First-principles data

[DD-PBE0] substitutional nitrogen impurity (N_O) in amorphous In-Ga-Zn-O of composition In:Ga:Zn = 2:3:1, O site, d(O–Ga) = 1.94, 2.06 Å and d(O–In) = 2.23, 2.37 Å in the pristine structure (remark: a learned potential made the glass; not checked against measurements, and a related check on crystals missed; one site in one model): charge-state transition level (1+/1-) under the CBM = 1.19 eV, charge-state transition level (1+/1-) referenced to the VBM = 2.33 eV
[r2SCAN] amorphous InGaZnO4 of low density (4.75 g/cm³), In atom (bonded to 5 O at 2.06 to 2.33 Å), defect-free, quenched sample 5 (remark: such values missed their lab check, which had only other elements; a learned potential made the glass; the sign means little, as η is near 1): ¹¹⁵In C_Q = -157 MHz, EFG tensor asymmetry = 0.98